| Compound | Space group | Case | Method | Defect formation energy [eV] |
|---|---|---|---|---|
| WNi2 | Immm | neutral W vacancy, 27-atom cell, Ni-rich | r2SCAN+rVV10 | 2.39 |